First-principles data

Formula  Symmetry  Theory  Spin magnetisation [T]
ZrCo5Zn7  Imm2  r2SCAN+SOC  0.53
Fr2RbGdF6  #225  r2SCAN+SOC  0.35
Ni24Ir5  I-43m  r2SCAN+SOC  0.82
HfTiFe4  F-43m  r2SCAN+SOC  0.99
ScCo5Zn7  #44  r2SCAN+SOC  0.50
LiSrMoF6  P312  r2SCAN+SOC  0.27
ZrCo4Au  #216  r2SCAN+SOC  0.89
CrMnFeSi  #216  r2SCAN+SOC  0.27
NaGdHgF6  #143  r2SCAN+SOC  0.72
cubic Rb2MnF6  -  r2SCAN+SOC  0.23
K7SrGd2B15O30  #155  r2SCAN+SOC  0.21
V11Fe  #71  r2SCAN+SOC  0.16
BiMn3O8  #212  r2SCAN+SOC  0.61
Ti2CoB2  #65  r2SCAN+SOC  0.25
YCo2Zn10  #69  r2SCAN+SOC  0.19
NbMn4Ni15  #123  r2SCAN+SOC  1.12
GdCoTeO6  P-31c  r2SCAN+SOC  0.75
FeRuRhSn  #216  r2SCAN+SOC  0.91
CaEuH2I2  #99  r2SCAN+SOC  0.56
Ti5VMn4  P4/mmm  r2SCAN+SOC  0.19
TiFe4Sn  F-43m  r2SCAN+SOC  1.13
Hf3Co6Al2  #229  r2SCAN+SOC  0.33
CoNiIrGa  F-43m  r2SCAN+SOC  0.60
WNi4Pt  #216  r2SCAN+SOC  0.20